DFT results

Calculations on a (110)-oriented Ti₅VC₃ surface in C2/m (Ti-terminated, with Ti and 2 C beneath) with r2SCAN yield a tensile surface stress averaged over directions of 1.5 N/m.
Calculations on a (001)-oriented rhenium oxytetrafluoride surface in C2/c (O-terminated, with F and ReF₂ beneath) with r²SCAN+rVV10 yield a tensile surface stress averaged over directions of 0.1 N/m.
Calculations on the (001) surface of Ba2CaO2F2 in I4/mmm (ending in F over Ba) with r2SCAN yield a tensile surface stress averaged over directions of 1.2 N/m.
Calculations on the (001) surface of CdSiAs2 in P-4m2 (ending in half a plane of Cd over As) with r2SCAN yield a tensile surface stress averaged over directions of 0.0 N/m.
With r2SCAN, we obtain for a (101)-oriented Ba₂RhO₄ surface in I4/mmm (terminated by half a plane of O, with Ba beneath) a tensile surface stress averaged over directions of 1.6 N/m.
With r2SCAN, we obtain for a (001)-oriented ThAu surface in Cmcm (ThAu-terminated, with ThAu beneath) a tensile surface stress averaged over directions of 1.7 N/m.
With r²SCAN+rVV10, we obtain for a (001)-oriented C₁₄H₁₃AgBF₄N₅ surface in P1̄ (terminated by H (out of CH), with H (out of AgH), Ag (out of AgH), C (out of CH) and C beneath) a tensile surface stress averaged over directions of 0.2 N/m.
With r2SCAN, we obtain for the (101) surface of LaNiPN in P4/nmm (ending in La over Ni) a tensile surface stress averaged over directions of 0.4 N/m.
With r2SCAN, we obtain for a (110)-oriented antiperovskite copper palladium nitride surface (terminated by half a plane of Cu, with PdCuN beneath) a tensile surface stress averaged over directions of 1.5 N/m.
Calculations on a (310)-oriented cubic cesium germanium bromide surface (terminated by half a plane of Br, with CsGeBr beneath) with r²SCAN+rVV10 yield a tensile surface stress averaged over directions of -0.1 N/m.
Calculations on a (010)-oriented Ca₂ScWO₆ surface in P2₁/c (O-terminated, with O and Ca beneath) with r²SCAN+U yield a tensile surface stress averaged over directions of 0.4 N/m.
With r2SCAN, we obtain for the (011) surface of Mn3Se4 in P-1 (ending in Se over Mn) a tensile surface stress averaged over directions of 1.2 N/m.